Simulation summary

Na2Pd3 in Immm, orthorhombic | DFT (r2SCAN) | compression modulus 55 GPa